DFT results

Crystal	Symmetry	System	Functional	Remark	Result
orthorhombic ordered Ta1.5Nb1.5Si2	Amm2, no. 38	-1.6% biaxial strain in the (001) plane	DFT-PBE	-	electronic density of states near the Fermi level (within about 0.2 eV) 0.625 states/eV per atom; strain energy 9.933 meV atom⁻¹; average in-plane stress (tensile positive) -6.265 GPa
zinc-blende manganese mononitride	-	+2% biaxial strain in the (110) plane, other dimensions held	DFT-PBEsol	doubtful	electronic density of states near the Fermi level (within about 0.2 eV) 0.671 states/eV per atom
monoclinic Zr4PtZn	C2/m, no. 12	+2% biaxial strain in the (001) plane	DFT-PBE	-	electronic density of states near the Fermi level (within about 0.2 eV) 0.751 states/eV per atom
rhombohedral BaNb3O6	R3m, no. 160	+1% uniaxial strain along [0001]	DFT-PBEsol	-	electronic density of states near the Fermi level (within about 0.2 eV) 0.367 states/eV per atom; strain energy 1.404 meV atom⁻¹; uniaxial stress σ (positive in tension) 3.477 GPa
tetragonal Ba2Mn3As2O2	I-4m2, no. 119	-3% uniaxial strain along [110], other dimensions held	revPBE	-	electronic density of states near the Fermi level (within about 0.2 eV) 0.366 states/eV per atom; maximum local spin moment 3.938 Bohr magnetons
rhombohedral AlCu	R-3m, no. 166	-	DFT-PBEsol	-	electronic density of states near the Fermi level (within about 0.2 eV) 0.327 states/eV per atom; average Fermi velocity 9.245 10⁵ m/s; Drude plasma energy ħω_p averaged over directions 8.359 eV; free-carrier plasma energy in the ab plane 8.717 eV; Drude plasma energy ħω_p along the c axis 7.592 eV; product of resistivity and electron mean free path, averaged over directions 7.494 10⁻¹⁶ Ω m²
hexagonal ordered NiP0.5As0.5	P-6m2, no. 187	-	DFT (LDA)	-	electronic density of states near the Fermi level (within about 0.2 eV) 0.485 states/eV per atom
hexagonal CrNbSe4	P-6m2, no. 187	-	DFT (LDA)	doubtful	electronic density of states near the Fermi level (within about 0.2 eV) 0.499 states/eV per atom
orthorhombic Cu2In3Sn	Amm2, no. 38	at 1.5 GPa	DFT (LDA)	-	electronic density of states near the Fermi level (within about 0.2 eV) 0.356 states/eV per atom
monoclinic Nb2ZrTi2N5	Cm, no. 8	on the lattice of Hf2ZrTi2N5	rev-vdW-DF2	-	electronic density of states near the Fermi level (within about 0.2 eV) 0.424 states/eV per atom
cubic AuAgHg2	Fm-3m, no. 225	-	DFT-PBE	-	electronic density of states near the Fermi level (within about 0.2 eV) 0.322 states/eV per atom; c11 69.33 GPa; c12 73.53 GPa; c44 17.76 GPa
rhombohedral Zr3Mo3Si2	R32, no. 155	-	DFT-PBEsol	-	electronic density of states near the Fermi level (within about 0.2 eV) 1.066 states/eV per atom